DFT results

C22H14Br2F4N6O2Zn (No. 5) by r2SCAN+rVV10 => b-axis hole mass m_h,b 5.1 m_0, hole effective mass at 2° from the a axis 28 m_0